First-principles data

At the r2SCAN+rVV10 level, the cobalt nickel silicide CoNi2Si6 (C2/m) shows an electronic DOS in a window of about ±0.2 eV centered on the Fermi energy of 0.140 states/eV per atom.

At the HSE06 hybrid DFT level, a Co atom occupying a Cu lattice site (CoCu) (site 4 of 4) in Mo3Cu4Al4 intermetallic (Cm) (1 in 12) shows an electronic DOS in a window of about ±0.4 eV centered on the Fermi energy of 0.305 states/eV per atom.

According to MS-B86bl, Pd substituting for Au (next to 11 Au, 1 Pt and 1 Sr) in SrPtAu11 (P-1) (1 in 22) has an electronic DOS in a window of about ±0.4 eV centered on the Fermi energy of 0.314 states/eV per atom.

At the HSE12s level, a two-dimensional crystal of Mo2VSe5Te (Cm) (1 layer) shows a max. atomic spin moment ms of 1.638 μ_B.